Computed values

1. Rb2FeO3 (C2/c): DFT-r2SCAN calculated band-gap energy 1.12 eV
2. SeO2 (selenium dioxide) (P42/mbc): DFT-HSE06 calculated band-gap energy 5.07 eV
3. RaSn2 (P-3m1): DFT-HSE06 calculated band-gap energy 0.31 eV
4. SrLu2O4 (strontium lutetium oxide) (Pnma): DFT-HSE06 calculated band-gap energy 5.32 eV